Simulation summary

bare (001) surface of C54-TiSi₂, surface Ti atom (bonded to H and 8 Si, and to C and Ga of the adsorbate; 0.1 Å above the adsorbate-free surface's top heavy atom) beside intact adsorbed GaMe3, coverage = 0.64/nm2 / PBEsol ΔSCF on r2SCAN+rVV10 geometries (remark: its lab check passed, but had no case like this; the thin slab distorts; the surface is metastable, as it has a lower form; at best metastable, as a reacted form is lower) / Ti 2p3/2 BE shift from the substrate signal: 0.62 eV
TiN(111), with a full layer of O in the places of the next N, and H on one O in three, surface Ti atom (bonded to 3 O, and to O of the adsorbate; 0.7 Å above the adsorbate-free surface's top heavy atom) beside reacted N2O (split into N2 (with no bond to the surface) and O (on Ti)), coverage 1.08 per nm² / r2SCAN ΔSCF on r2SCAN+rVV10 geometries (remark: its lab check passed, but had no case like this; an idealized termination; other products may be lower) / Ti 2p3/2 BE shift from the substrate signal: 0.83 eV / initial-state Ti 2p3/2 chemical shift referenced to the substrate signal: -0.37 eV / final-state component of the Ti 2p3/2 CLS (referenced to the substrate line): 1.20 eV